Computed values

According to r2SCAN, CuAgB2C8N8 (F-43m) (remark: doubtful: the cell and its end members may not have kept one structure) has a formation energy referenced to the P-43m phases of CuBC4N4 and AgBC4N4 of 24.29 meV/atom.